Task: estimate the HSE06 result for KAlO2 (I-42d).
Answer: theoretical bandgap 5.8 eV

Q: What does mBEEF give for trigonal Al2GaScN4 (P3m1, no. 156) (-1.5% uniaxial strain along [0001], other dimensions held)?
A: The strain energy Es is 2.824 meV per atom and the tension-positive uniaxial stress is -4.906 GPa.

Q: What does r²SCAN+D3(BJ) give for monoclinic CdCsAs (C2/m, no. 12)?
A: The frequency of the lowest Γ-point optical mode (negative values denote imaginary frequencies) is 29.32 cm^-1.

Task: estimate the PET-OMat-S+D3(BJ) (machine-learned potential) result for monoclinic Cd2MgSeSTe (Cm, no. 8) (+1% biaxial strain in the (001) plane).
Answer: volume 29 Å3/atom